DFT results

SnAg2MgS4 (space group I-42m); HSE06; CBM effective mass: 0.22 mₑ
Ni5Co4Fe3 (space group Pmm2); TPSS; DOS within ~0.4 eV of EF: 0.808 states/eV per atom; spin polarisation in the vicinity of the Fermi level: -46.41 %; max. atomic spin moment ms: 2.739 μB
B1 neptunium monosulfide; OFR2; magnetization M: 1.89 μB/atom
ScVTa2O8 (space group P2), +1.5% biaxial strain in the (001) plane; PBEsol; volume per atom: 11.4 A^3/atom
PbZrMg2O6 (space group R3), +1% biaxial strain in the (0001) plane; r2SCAN; CBM effective mass: 0.58 mₑ
OsP4 (space group C2221); PBEsol; volume per atom: 15.4 A^3/atom
potassium hexachlorotantalate(IV) (space group Fm-3m), +1% biaxial strain in the (110) plane; r2SCAN; density: 3.216 g/cm^3; average nearest-neighbor distance: 2.640 angstrom; shortest bond length from K to its first coordination sphere: 3.468 angstrom; maximum first-shell K–neighbour separation r_max: 3.525 angstrom; lattice strain perpendicular to the (110) planes: -0.657 %; vs measured: unstrained K2TaCl6 (phase not stated): density = 3.017 g/cm³
AlInSrF6 (space group P312), on the lattice of CaInAlF6; MS2; computed smallest direct gap: 4.054 eV
Al6Cu2NiPt (space group P3m1), -0.5% biaxial strain in the (0001) plane; r2SCAN; lattice strain perpendicular to the (0001) planes: 0.214 %
C7H6ClNO2 (space group P-1), at 1.5 GPa; r2SCAN; computed smallest direct gap: 3.773 eV
MnCo2Ge (space group Fm-3m), -1.6% biaxial strain in the (001) plane; BLYP; magnetization M: 1.25 μB/atom; vs measured: unstrained MnCo2Ge (Fm-3m): saturation moment per atom = 1.28 μB
Ti3Nb3Au2 (space group R32); PET-OMat-S (machine-learned potential) (remark: without LO-TO splitting); maximum zone-center phonon frequency (no LO-TO splitting): 295 cm⁻¹
SnAg3F7 (space group R3m); PET-MAD-S 1.6 (machine-learned potential); elastic constant C44: 16.63 GPa; isotropic Poisson ratio (VRH): 0.377; vL (polycrystal): 3.558 km/s; transverse sound velocity vt of the polycrystalline aggregate: 1.580 km/s; Debye characteristic temperature from elastic data: 220.5 K
Fe3Ta2Nb (space group P4/mmm); PBEsol; DOS within ~0.2 eV of EF: 0.812 states/eV per atom; spin polarisation in the vicinity of the Fermi level: 62.57 %; max. atomic spin moment ms: 1.124 μB; spin-orbit-induced magnetic anisotropy energy (positive for an easy axis): 0.000 meV per atom; MAE density (easy axis if positive): -0.003 MJ/m³; orbital magnetic moment of the most magnetic element: 0.033 μB
LiNbFeSn (space group F-43m), +0.5% biaxial strain in the (001) plane; r2SCAN; energy relative to the unstrained structure: 0.568 meV per atom; average in-plane normal stress (+ tensile, − compressive): 1.446 GPa
Pb3MgS4 (space group P4/mmm), +2% biaxial strain in the (001) plane; PBEsol; computed VBM–CBM gap: 0.25 eV
R-phase TiNi (space group P-3), +3.38% shear strain between [0001] and [1-100]; MEAM (force field) (remark: doubtful: this method may have relaxed the cell to another structure than the given one); energy relative to the unstrained structure: 0.674 meV per atom; shearing stress: 0.541 GPa
Ir4Fe5 (space group I4/mmm), +1.2% shear strain between [110] and [001]; r2SCAN (remark: not the ground state); magnetization M: 1.56 μB/atom
CoFe2ScC (space group P4/mmm); PBEsol (remark: doubtful: the cell is unstable against strain in DFT); elastic constant C44: 111.3 GPa; isotropic Poisson ratio (VRH): 0.239; vL (polycrystal): 7.344 km/s; transverse sound velocity vt of the polycrystalline aggregate: 4.303 km/s; Debye characteristic temperature from elastic data: 645.1 K
Sn2Pb3Se2Te3 (space group C2/m); TASK; computed smallest direct gap: 0.729 eV
Cr2HfN (space group Amm2); HSE06 (remark: doubtful); computed VBM–CBM gap: 0.00 eV
C10H10O4Se2 (space group P-1), on the lattice of C10H10O4S2; rVV10 (remark: doubtful: the cell isn't fully relaxed); CBM effective mass: 2.38 mₑ
FeRhPd2 (space group P4/mmm); PBEsol; bulk modulus B: 219 GPa
CoRuBa2O6 (space group Fm-3m); r2SCAN; DOS within ~0.2 eV of EF: 0.647 states/eV per atom; spin polarisation in the vicinity of the Fermi level: -1.19 %; max. atomic spin moment ms: 2.947 μB